## Sr₃MnTi₂O₉ (#164), (011̄2) surface
r2SCAN+U results
remark: with the H2O split
cation-site H₂O adsorption energy: -1.33 eV
adsorption energy difference (CO minus H₂O) at a metal or metalloid cation site: 0.96 eV

## Cd₂TiO₄ (#227)
r²SCAN results
magnetic moment per atom: 0.00 Bohr magnetons per atom